Calculated properties

According to r2SCAN+rVV10, a 4-atom Au cluster on monolayer 1T-PtSe2 (lowest heaped or upright form) has a shortest Au-Au distance within the cluster of 2.55 Å, a shortest distance to a surface Se atom of 2.42 Å, a net Bader charge on the cluster of -0.13 e, a net Hirshfeld spin moment on the cluster of 0.0 μB and an adhesion energy against the free cluster frozen in this shape (positive if bound) of 2.90 eV.